Computed values

harmonic transition-state theory on RPBE//rev-vdW-DF2 predicts that the reaction Ir(acac)(CO)2* + O* → Ir(acac)(CO)* + CO2* on Ir(111) precovered with 7.4 O per nm² (1.61 nm² cell, acac: acetylacetonate) (remark: the barrier may be too low, as DFT didn't follow the whole path; may be too fast, as any rise to the separated fragments isn't counted) has a 200 °C forward rate constant per site at unit coverages, log10(k/s⁻¹) of -1.8, a 300 °C forward rate constant per site at unit coverages, log10(k/s⁻¹) of 1.1 and a 400 °C forward rate constant per site at unit coverages, log10(k/s⁻¹) of 3.1.
r2SCAN-D4//ωB97X-D3(BJ) predicts that the protolytic elimination of HBr from SiBr3I + HI to form SiBr2I2 in the gas phase (remark: the same calculation in ωB97M-V missed its lab check on activation energies) has a ΔH‡ (298 K, singlet path, vs. separated reactants) of 153.6 kJ/mol.
DFT-HSE06 gives Re_Zn in wurtzite zinc oxide in P63mc (net spin 1 μB at charge +4 and 2 μB at charge +3) (remark: an unsure charge correction) a ΔQ (+4/+3) of 3.04 amu^½ Å and a maximum atomic displacement between charge states +4 and +3 of 0.19 Å.
DFT-PBEsol gives Cd migration by the vacancy mechanism in zinc-blende ZnS in F-43m (path: the lowest for long-range travel, on Zn's site, paired with a vacancy of Zn, charge -2) (remark: a rival form or path lies close; not checked against measurements) a ΔP_min, lowest principal value of the transition-state elastic dipole tensor less the orientational average of the ground-state one (P > 0 for expansion) of -5.2 eV, a second-largest eigenvalue of the migration dipole tensor P_sad − ⟨Pgs⟩, ground state averaged over its orientations, positive sign for dilation of -1.2 eV and a largest principal value of the saddle-point elastic dipole tensor relative to the orientationally averaged ground-state dipole tensor (positive for lattice expansion) of 2.1 eV.
DFT-r2SCAN gives an O vacancy holding one H in amorphous In-Al-Zn oxide (In:Al:Zn = 3:1:2) (charge 0, with H bonded to Zn at 1.71 Å, In at 2.07 Å, In at 2.40 Å, and 2.54 Å from the nearest O) (remark: a learned potential made the glass) a H Bader charge of -0.50 e.
ωB97M-V//ωB97X-D3(BJ) predicts that the gas-phase abstraction Cu(P(CH3)3)(acac) + NH2 → Cu(P(CH2)(CH3)2)(acac) + NH3 (acac: acetylacetonate) has a κ_Eck at 100 °C for the highest-lying TS of 1, a κ_Eck at 200 °C for the highest-lying TS of 1, a κ_Eck at 300 °C for the highest-lying TS of 1 and a κ_Eck at 400 °C for the highest-lying TS of 1.
PBEsol ΔSCF on r2SCAN+rVV10 geometries predicts that a C atom (in C12H9Co2O6; bonded to 4 C) of reacted dicobalt hexacarbonyl tert-butylacetylene (split into C12H9Co2O6 (on Pt) and H (on Pt)) on adsorbate-free Pt(111) (coverage 0.94 per nm²) (remark: its lab check passed, but had no case like this; other products may be lower) has a C 1s binding energy (referenced to the Fermi level, calibrated to one measured line) of 284.42 eV.
transition-state theory on ωB97M-V//PBE0-D3(BJ) gives the gas-phase reaction InMe3 + HF → InMe2F + CH4 (remark: not checked against measurements; the barrier from the reactants' complex may be much higher) a log10(k_obs/s⁻¹) under pseudo-first-order conditions, 100 Pa co-reactant, 200 °C of 2.7, a log10(k_obs/s⁻¹) under pseudo-first-order conditions, 100 Pa co-reactant, 300 °C of 2.8 and a log10(k_obs/s⁻¹) under pseudo-first-order conditions, 100 Pa co-reactant, 400 °C of 2.8.
r2SCAN with HSE06 band edges gives Pd_Al in InAl3As4 in P-43m (an ordered alloy, in the growth that favours it most, with chemical potentials relative to the elements of -0.75 eV for Pd and -1.11 eV for Al) (remark: not checked against measurements) a midgap formation energy of 2.02 eV.
TASK on r2SCAN+rVV10 geometries gives a shorted FeCAP made of (111)-oriented Pca21 ZrO2 and Ru(0001) electrodes (6 cation planes thick, hcp Ru strained to fit the film, abrupt single-domain model, polarization counted from cubic fluorite, with 1/2 O added and 1/2 H added for each outermost cation at its top interface, at the top electrode) (remark: the same calculation in r2SCAN+rVV10 missed its lab check; includes any change in the interface's bonding) a Φn(P away from electrode) − Φn(P toward electrode) of -0.36 eV.
r2SCAN+rVV10 gives a freestanding (100)-oriented film of GeO2 in the α-PbO2 structure (Pbcn, 6 cation layers thick) (indexed on a 4.3 × 5.3 × 4.8 Å cell, with 1 H2O taken up on each face per 25 Å² cell) (remark: not checked against measurements) a surface excess stress parallel to the cell edge of length 4.77 Å (positive values indicate tension) of -2.95 N/m, a surface stress f⊥ (perpendicular to the 4.77 Å cell edge, positive for tension) of -0.96 N/m and an abs. shear surface stress (along the 4.77 Å cell axis) of 0.00 N/m.
r2SCAN+rVV10 gives an unsupported 6-cation-layer Hf0.5Zr0.5O2 (-111) slab cleaved from the monoclinic P21/c phase (Hf and Zr in alternate planes, bare, doped with 1 Ca for Hf and 1 O vacancy per 44 Å² cell, dopants in the outermost cation layer) (remark: not checked against measurements) a dopant solution energy per Ca atom, rock-salt CaO consumed and monoclinic HfO2 released of -0.612 eV per Ca and an E_vac offset change vs. undoped film (dopant-side face − far face) of -0.84 eV.
DFT-PBEsol gives the band of the Mo-O stretch of O bonded to Ge and Mo (one mode per cell) at the reacting site after the step MoO2Cl2 → MoO2Cl* + Cl* on bare p(2x2) Ge(100) slab with buckled Ge–Ge dimers (1.3 nm² cell) (remark: not checked against measurements; the product may have lower forms; rough, from few k-points) an IR band intensity per simulation cell (sum over both field directions parallel to the surface) of 390 km/mol.
DFT-r2SCAN predicts that a hydroxyl's H at an O vacancy holding two H (charge +2) in amorphous InZnO_x (In/Zn = 1/1) (remark: such values missed their lab check, which had only other elements; a learned potential made the glass; some sites aren't minima in HSE06; some sites include a lasting rearrangement of the glass) has a magnitude of the ²H NQCC C_Q, 7-site average of 0.205 MHz, a lower end of the range of ²H C_Q magnitudes at 7 sites of 0.166 MHz, an upper end of the range of ²H C_Q magnitudes at 7 sites of 0.264 MHz and a 1σ width of the distribution of ²H quadrupolar coupling (C_Q) magnitudes over 7 sites of 0.040 MHz.
r2SCAN on r2SCAN+rVV10 geometries predicts that a Si atom (in SiH3; bonded to 3 H, and to N of the surface) of the adsorbed product of the step N-H* + SiH3(NiPr2) → N-SiH3* + HNiPr2 on TiN(111), with a full layer of NH in the places of the next N (coverage 1.08 per nm²) (remark: an idealized termination; the product may have lower forms; the hole is probably overscreened in this small cell) has a final-state partial charge on Si from Bader analysis, including the charge of the core hole of 2.10 e and an increase in the adsorbate's Bader electron population with the core hole (an overestimate of the charge transfer) of 0.59.
r2SCAN+rVV10 gives the reaction AlMe2(OiPr) → AlMe(OiPr)* + Me* (dissociative adsorption) on bare (101) surface of anatase TiO2 (1.16 nm² cell) a vacuum-referenced highest occupied level of the unreacted slab of -7.85 eV, a slab LUMO energy relative to vacuum before the reaction step of -4.97 eV and an outward dipole moment of the cell at the transition state relative to the unreacted surface of 0.58 e Å.
r2SCAN ΔSCF predicts that an In atom (with a share of the trapped electrons; neighbours O at 2.17, 2.17, 2.25 and 2.33 Å; nearest metal In at 2.91 Å; 2.66 Å from the defect) at an O vacancy holding one H (charge -1; as H on metal; the missing O was bonded to 3 In and 1 Ga; nearest metals In at 1.9 Å, In at 2.0 Å, Ga at 2.1 Å, In at 2.7 Å and Ga at 3.7 Å) in amorphous InGaO_x (In/Ga = 3/1) (remark: not checked against measurements; a learned potential made the glass; it may ionize in a larger cell; metals trap two of the electrons, and in HSE06 such forms are almost never as stable as charge +1; without the cell's charged background, about 0.2 eV higher per unit of positive charge) has an In 3d BE shift vs. mean In BE of the defect-free film of -0.33 eV.
B3LYP-D4/C-PCM gives the third transition state for Si–O bond cleavage in Si(OH)2F-OSiH3 (SiO2 cluster model) by HF in water (2 further explicit waters, etchant at 1 mol/L, associative path; at this point: Si-O breaks) a Si–O distance to the leaving group of 2.236 Å and a magnitude of the imaginary wavenumber of 134 cm⁻¹.
harmonic transition-state theory on RPBE//rev-vdW-DF2 gives cleavage of hydrogen from surface-bound CH3CH(CH3)N, with CH3C(CH3)N and H both staying adsorbed, on Ni2Al3(10-11) terminated by aluminum a log10 of the forward rate coefficient in s⁻¹ at 200 °C of 8.3, a log10 of the forward rate coefficient in s⁻¹ at 300 °C of 9.1, a log10 of the forward rate coefficient in s⁻¹ at 400 °C of 9.7 and a log10 of the reverse reaction rate per site in s⁻¹ at unit coverages and 300 °C of 9.7.
LAK on r2SCAN geometries gives an O atom (bonded to 1 In, 1 Ga and 2 Zn; 3.04 Å from the defect) at an O vacancy with one H 3.6 Å away (charge -1; as H on metal; the missing O was bonded to 1 In, 2 Ga and 1 Zn; the metals nearest to the vacant site are Ga at 1.3 Å, In at 1.7 Å, Zn at 2.7 Å, Ga at 3.1 Å and Zn at 3.3 Å) in amorphous In-Ga-Zn oxide (In:Ga:Zn = 2:1:3) (remark: such values missed their lab check; a learned potential made the glass; metals trap two of the electrons, and in HSE06 such forms are almost never as stable as charge +1; the sign means little, as η is near 1) an oxygen-17 quadrupolar coupling C_Q of -2.68 MHz.
binary-encounter-Bethe (BEB) theory on G0W0 levels//ωB97X-D3(BJ) predicts that gaseous Ti(OEt) (name: ethoxotitanium) (remark: not checked against measurements; a ground state's spin is unsure) has a Maxwellian electron-impact ionization rate coefficient at Te = 2 eV of 1.6e-15 m³/s, a Maxwellian electron-impact ionization rate coefficient at Te = 3 eV of 7.3e-15 m³/s, a Maxwellian electron-impact ionization rate coefficient at Te = 5 eV of 3e-14 m³/s and a Maxwellian electron-impact ionization rate coefficient at Te = 10 eV of 1.1e-13 m³/s.
DFT-HSE06 predicts that B on Ga's site next to Mg on Ga's site in wurtzite GaN in P63mc (charge 0, spin 1/2, about C1 symmetry, nucleus: Mg with 4 N at 2.03 to 2.13 Å, part of the defect, 3.81 Å from the atom with the most spin) (remark: the isotropic part lacks core polarization) has a ²⁵Mg A-tensor eigenvalue closest to zero of 0.07 MHz, a ²⁵Mg principal hyperfine coupling constant of intermediate magnitude of 0.08 MHz and a principal value of A(²⁵Mg) with the greatest magnitude of -0.15 MHz.
binary-encounter-Bethe (BEB) theory on G0W0 levels//ωB97X-D3(BJ) predicts that gaseous TeCl(SH) (name: chloro(sulfanyl)tellurium) (remark: not checked against measurements) has a Maxwellian electron-impact ionization rate coefficient at Te = 2 eV of 6.6e-16 m³/s, a Maxwellian electron-impact ionization rate coefficient at Te = 3 eV of 4.5e-15 m³/s, a Maxwellian electron-impact ionization rate coefficient at Te = 5 eV of 2.5e-14 m³/s and a Maxwellian electron-impact ionization rate coefficient at Te = 10 eV of 1.1e-13 m³/s.
DFT-r2SCAN gives an O atom (bonded to 3 Ga; 3.97 Å from the defect) at interstitial H (charge -1; as a hydroxyl; nearest metals Ga at 2.4 Å, Ga at 2.5 Å, Ga at 2.8 Å, Ga at 3.0 Å and Ga at 3.0 Å) in amorphous Ga2O3 (a-Ga2O3) (remark: such values missed their lab check; a learned potential made the glass; metals trap two of the electrons; includes a lasting rearrangement of the glass) an oxygen-17 quadrupolar coupling C_Q of 5.96 MHz and an electric-field-gradient (EFG) asymmetry η of 0.33.
optB88-vdW//rev-vdW-DF2 gives cleavage of bromine from surface-bound SiHBr, with SiH and Br both staying adsorbed, on Mo5Si3(110) terminated by silicon (remark: not checked against measurements) a reaction energy with each species adsorbed separately of -0.45 eV.
r2SCAN ΔSCF predicts that Sn on Ga's site next to a vacancy of As in zinc-blende GaAs in F-43m (charge 0, atom: As with 3 Ga at 2.43 to 2.45 Å and 1 Sn at 2.68 Å, 2.7 Å from the defect) (remark: such values missed their lab check; one k-point can split like atoms by about 0.3 eV) has a ΔEB(As 3d) relative to the perfect crystal of -0.18 eV, an initial-state As 3d binding-energy shift with respect to the pristine crystal of -0.10 eV and a core-hole screening component of the arsenic 3d XPS chemical shift vs. the defect-free crystal of -0.08 eV.
DFT-r2SCAN predicts that an O atom (bonded to 1 In and 2 Ga; 3.74 Å from the defect) at an O vacancy (charge +2; the missing O was bonded to 1 In and 2 Ga; nearest metals Ga at 2.1 Å, In at 2.3 Å, Ga at 3.1 Å, Ga at 3.5 Å and In at 3.6 Å) in amorphous InGaO_x (In/Ga = 1/5) (remark: not checked against measurements; a learned potential made the glass; without the cell's charged background, about 0.2 eV higher per unit of positive charge; with the core hole its sign may differ) has an O 1s binding energy shift in the initial-state approximation, relative to the O mean in the pristine film of -0.12 eV and an O 1s BE shift (initial state only, same atom, defective minus pristine) of 0.16 eV.
transition-state theory on rev-vdW-DF2//r2SCAN+rVV10 predicts that the reaction O-AlMeCl* + H2O2 → O-AlCl(OMe)* + H2O (oxidant's insertion; following O-H* + AlMe2Cl → O-AlMeCl* + CH4; the grafted Al is bonded to one O and one OH of the surface) on hydroxylated α-cristobalite SiO2(101) (single silanols, 4.9 OH/nm²) (1.63 nm² cell) (remark: not checked against measurements; a higher saddle may lie on the way) has a log10 of the barrier-crossing rate in s⁻¹ per vacant site from the gas phase at 100 °C and 1 Torr of -1.8, a log10 of the barrier-crossing rate in s⁻¹ per vacant site from the gas phase at 200 °C and 1 Torr of -1.2, a log10 of the barrier-crossing rate in s⁻¹ per vacant site from the gas phase at 300 °C and 1 Torr of -0.7, a log10 of the barrier-crossing rate in s⁻¹ per vacant site from the gas phase at 400 °C and 1 Torr of -0.4, a base-10 log of the elementary-step rate constant, in s⁻¹, from the adsorbed initial state at 100 °C of -0.8 and a base-10 log of the elementary-step rate constant, in s⁻¹, from the adsorbed initial state at 200 °C of 2.1.
r2SCAN+rVV10 predicts that In-doped wurtzite GaN with In on 8.33% of cation sites ((0001) film at +1% biaxial strain, one quasi-random Ga44In4N48 cell, lowest unconstrained path found for polarization reversal in 48 formula units) has a V‡ per cation site of 24.00 Å^3, an axial ratio c/a at the transition state of 1.632 and a computed VBM–CBM gap (at the transition state) of 1.86 eV.
LC-ωPBE-D3(BJ)/SMD//B3LYP-D4 with no outer waters gives the aqueous conversion of [Bi(H3SiO4)(OH)(H2O)5]⁺ (distorted pentagonal bipyramidal, singlet, ligand bound by 1 O, protonated at O ×3) to [Bi(H3SiO4)(OH)(H2O)4]⁺ (pentagonal pyramidal, singlet, ligand bound by 1 O, protonated at O ×3) (balanced by liquid water; ligand, in any protonation state: silicate) (remark: not checked against measurements) a standard Gibbs free energy change at 25 °C of -14.4 kJ/mol.
r2SCAN+rVV10 gives the etch step HF(g) → F (on 1 Zr) + H (on 1 O), with the surface's Zr-F and Zr-F formed, and O-Zr and Zr-F parted (HF splitting its H-F bond, starting over Zr and O) on fluorinated monoclinic ZrO2(-111), with 18.0 F per nm² (1.33 nm² cell) (remark: the saddle covers only a later part of the step; the surface is metastable, as it has a lower form) an outward dipole moment of the cell at the TS relative to the unreacted surface of 0.13 e Å.
DD-PBE0 on HSE06 geometries predicts that the Si_Y–H_i center in C-type yttrium oxide (charge +1, spin 1/2, on the Y site with 6 O at a mean 2.28 Å, about C1 symmetry, nucleus: O with 1 H at 1.00 Å and 3 Y at 2.26 to 2.37 Å, 3.1 Å from the atom with the most spin) (remark: this charge is never the stable one) has an isotropic ¹⁷O HFCC of -65.9 MHz, a ¹⁷O anisotropic hfi parameter (A∥ − a)/2 of -15.6 MHz, a ¹⁷O quadrupole coupling constant of -6.75 MHz and a spin density integrated over the atom's Voronoi cell of 0.089 electrons.